| formula | space group | case | method | remark | result |
|---|---|---|---|---|---|
| titanium diboride (TiB2) | P6/mmm, No. 191 | In impurity, rich limits set by the pure elements or spontaneous vacancies, ignoring other compounds | DFT (r2SCAN) | not checked against measurements; may not be converged with the cell's size; this route is in doubt | equilibrium activation energy of diffusion as an interstitial, from its most stable site (Ti-rich) 10.38 eV; equilibrium activation energy of diffusion as an interstitial, from its most stable site (B-rich) 13.74 eV |
| hafnium carbide (HfC) | Fm-3m, No. 225 | Ir impurity, rich limits set by the pure elements or spontaneous vacancies, ignoring other compounds | PBEsol on r²SCAN geometries | not checked against measurements | equilibrium activation energy of diffusion as an interstitial, from its most stable site (Hf-rich) 6.23 eV; equilibrium activation energy of diffusion as an interstitial, from its most stable site (C-rich) 7.45 eV |
| Ta4N5 | I4/m, No. 87 | Cd impurity, rich limits set by the pure elements or spontaneous vacancies, ignoring other compounds | DFT (r2SCAN) | not checked against measurements; this route is in doubt | equilibrium activation energy of diffusion as an interstitial, from its most stable site (Ta-rich) 4.66 eV; equilibrium activation energy of diffusion as an interstitial, from its most stable site (N-rich) 5.63 eV |
| tantalum nitride (TaN) | P-62m, No. 189 | Ru impurity, rich limits set by the pure elements or spontaneous vacancies, ignoring other compounds | optB86b-vdW on r²SCAN geometries | not checked against measurements; may not be converged with the cell's size; this route is in doubt | equilibrium activation energy of diffusion as an interstitial, from its most stable site (Ta-rich) 6.63 eV; equilibrium activation energy of diffusion as an interstitial, from its most stable site (N-rich) 9.31 eV |